Computed values

1. monoclinic Cu<sub>7</sub>RuV<sub>8</sub>O<sub>32</sub> in C2/m: r2SCAN+U+rVV10 (remark: the magnetic order is undecided) max. atomic moment 0.71 μ_B, volume magnetization μ<sub>0M</sub> 0.02 T, magnetic energy difference ΔE = E<sub>other</sub> − E<sub>FM</sub> (lowest-energy other order) -1 meV per magnetic atom
2. rhombohedral Ca<sub>2</sub>Ni<sub>7</sub> in R-3m: r2SCAN (remark: the magnetic order is undecided) max. atomic moment 0.61 μ_B, volume magnetization μ<sub>0M</sub> 0.28 T, spin polarization ratio at the Fermi energy (absolute value) 56 %, magnetic energy difference ΔE = E<sub>other</sub> − E<sub>FM</sub> (lowest-energy other order) 4 meV per magnetic atom
3. Mn2Fe9Hg3 in P4/mmm: r2SCAN (remark: the magnetic order is undecided) max. atomic moment 3.74 μ_B, volume magnetization μ<sub>0M</sub> 0.00 T, spin polarization ratio at the Fermi energy (absolute value) 0.00 %, magnetic energy difference ΔE = E<sub>other</sub> − E<sub>FM</sub> (lowest-energy other order) -1 meV per magnetic atom
4. monoclinic Na<sub>8</sub>GdGa<sub>6</sub>Ge<sub>5</sub>O<sub>24</sub>(CH<sub>4</sub>)(BH<sub>4</sub>) in P2: r2SCAN (remark: the magnetic order is undecided) max. atomic moment 6.80 μ_B